Computed values

* SrCa2S3 [Immm]: r²SCAN ⟨V$_{Bader}$⟩(Sr) 18.1 Å3, ⟨V$_{Bader}$⟩(Ca) 13.7 Å3, ⟨V$_{Bader}$⟩(S) 34.1 Å3
* orthorhombic USn$_2$Se$_4$ [Pbam, orthorhombic]: r2SCAN+rVV10 ⟨V$_{Bader}$⟩(U) 20.9 Å3, ⟨V$_{Bader}$⟩(Sn) 27.7 Å3, ⟨V$_{Bader}$⟩(Se) 34.1 Å3